Computed values

With r2SCAN on r2SCAN+rVV10 geometries, we obtain for the reaction Si-CH3 + H2 → Si-H + CH4 of one molecule with one Si-CH3 bond in methylated silica glass (SiCOH) with three Si atoms for every two methyl groups (simulation cell Si₂₇C₁₈O₄₅H₅₄) (one site picked for a low-lying product, d(Si–C) = 1.84 Å, attacked Si bound to 3 O + 1 C, leaving C to 3 H + 1 Si, ∠Si–C–X = 107°, 112°, 113°) (remark: not checked against measurements; the glass is a bond-switching model) a pre-reactive complex energy relative to the separated reactants (free molecule and empty glass) of 0.08 eV.